According to PBEsol, diffusion of the pair of substitutional Ta and a vacancy on Si sites along the (112)[1-10] symmetric tilt grain boundary in C11b WSi2 (remark: not checked against measurements) has an energy change on moving the defect from bulk WSi2 to the boundary (negative if energetically favourable) of -2.85 eV.